{"compound": "silver metasilicate", "space_group": "P2₁/c", "method": "r2SCAN", "magnetic moment per atom [μB per atom]": 0.00}
{"compound": "Sr₂Te₇O₁₆", "space_group": "P3", "method": "HSE06", "magnetic moment per atom [μB per atom]": 0.00}
{"compound": "BeAl3As3Te", "space_group": "R3m", "method": "r2SCAN", "rigidity modulus [GPa]": 44, "modulus of elasticity [GPa]": 109}
{"compound": "Fe2AlGe2", "space_group": "P-4c2", "system": "(113) surface", "method": "r2SCAN", "γ_surf [J m-2]": 1.09}